DFT results

| Formula | Case | Method | Remark | Reaction energy (from the separated reactants to the adsorbed products) [eV] |
|---|---|---|---|---|
| bare Mo(110) surface | reaction Ru(EtCp)2 → C14H17Ru* + H* (by C-H scission; Ru(EtCp)2 = bis(ethylcyclopentadienyl)ruthenium) at a full inhibitor layer of trimethoxy(propyl)silane (bound by Si(nPr)(OMe)3 → SiC5H13O2* + CH2O* + ½ H2; 2.0 per nm²), A = 1.54 nm² per cell | optB88-vdW//r²SCAN+rVV10 | not checked against measurements | -0.52 |